Calculations on neutral V_Ga (site 2 of 6) in Ga6InAsSb6 (Cm) (cell size N_atoms = 42) with hybrid DFT (HSE06) yield a theoretical widest gap near the Fermi level of 0.561 eV and a theoretical gap between filled and empty levels of 0.000 eV.